the product complex of the gas-phase protolysis Cu(Me-amd) + CH3OH → Cu(CH3O) + HMe-amd (singlet; HMe-amd: N,N'-dimethylacetamidine, Me-amd: N,N'-dimethylacetamidinate) was studied in ωB97M-V//ωB97X-D3(BJ) (remark: not checked against measurements), where its H − H(separated reactants) at 298 K equals -134.4 kJ/mol. Within HSE06 on r²SCAN geometries, a Ga atom (bonded to 4 O at 1.81 to 1.87 Å) in amorphous In-Ga-Zn-O (In:Ga:Zn = 3:2:1) (defect-free, quenched sample 1) (remark: such values missed their lab check; a learned potential made the glass) is found to have a ⁷¹Ga quadrupolar coupling constant C_Q of -16.2 MHz. Within r2SCAN, Sn-Zn-O in the amorphous phase, cation composition Sn:Zn = 2:1 (remark: a learned potential made the glass; not checked against measurements; sensitive to soft modes) is found to have an ionic part of the static dielectric constant of 10.6. Within r²SCAN + T-matrix and Boltzmann transport, zirconium at the boron position in zinc-blende BP (No. 216) (charge +1, Zr relaxed off the site, no free-carrier scattering, 1e20 defects/cm³, 300 K, relaxation-time approximation) (remark: this method missed its lab check on dopants that give free carriers) is found to have a frequency below which phonons carry 50% of the heat of 2.8 THz and a MFP at the 50% point of the phonon thermal conductivity accumulation function of 400 nm.